Fe3Sn2 in R-3m, +2% uniaxial strain along [0001]
functional: PBEsol
volume: 15.7 Å³/atom

AgSnTlS3 in Cmcm, No. 63, under biaxial strain of -0.8% in the (001) plane
functional: PBEsol
remark: doubtful: the gap is so narrow that the bands may be crossed or inverted
computed band gap: 0.03 eV

C10H6S2 in P-1, No. 2, at 1.5 GPa
functional: HSE06+D3
computed band gap: 3.13 eV

NaSrHgBi in F-43m, No. 216, under biaxial strain of -3% in the (001) plane
functional: PET-MAD-S 1.6 (machine-learned potential)
energy relative to the unstrained cell: 9.908 meV/atom
mean in-plane stress, positive in tension: -1.722 GPa

dry ice (carbon dioxide)
functional: BEEF-vdW
energy of formation: -1.43 eV/atom

Fe5BGe2 in I4/mcm, No. 140, +3% equibiaxial strain in (100), other strain components zero
functional: r²SCAN
density of states within about 0.4 eV of the Fermi level: 0.619 states/eV per atom
spin polarisation near the Fermi level: -45.04 %
largest spin moment on one atom: 2.657 μB
energy relative to the unstrained cell: 17.56 meV/atom
mean in-plane stress, positive in tension: 7.978 GPa

MgLa3Mn in Pm-3m, No. 221
functional: rSCAN
energy of formation: 0.17 eV/atom

MnGa4 in Im-3m, +1.5% shear strain between [110] and [001]
functional: HSE06
remark: not the ground state
net moment: 0.20 μB/atom

Hf4TiSe8Te2 in P3m1
functional: r2SCAN+rVV10
volume: 25.7 Å³/atom

MgRuAl in Amm2, No. 38
functional: HSE06
density of states within about 0.2 eV of the Fermi level: 0.277 states/eV per atom

VNbWRu3 in P4mm, No. 99, under biaxial strain of -1.6% in the (001) plane
functional: PET-MAD-S 1.6 (machine-learned potential)
energy relative to the unstrained cell: 8.841 meV/atom
mean in-plane stress, positive in tension: -5.981 GPa

BaRu2GeP in I4mm, No. 107
functional: PET-OMAD-S (machine-learned potential)
bulk modulus: 75 GPa